Formula & Space group & Theory & Result \\
\hline
BaZn2Hf2O7 & I4/mmm & r²SCAN shifted to the HSE06 gap & refractive index at 589 nm (across c) 2.06; refractive index at 589 nm (along c) 2.03 \\
SrCaCu$_3$ & Cmcm, No. 63 & DFT (r2SCAN) & energy of formation -0.06 eV per atom \\
YWC$_2$ & Pnma, No. 62 & DFT (r2SCAN) & states at the Fermi level per eV per atom of its element (Y 4d) 0.29; states at the Fermi level per eV per atom of its element (W 5d) 0.49; states at the Fermi level per eV per atom of its element (C 2p) 0.15 \\
O & P4$_2$/mnm, No. 136 & r²SCAN+rVV10 & nearest neighbours (O–O) 1.20 Å \\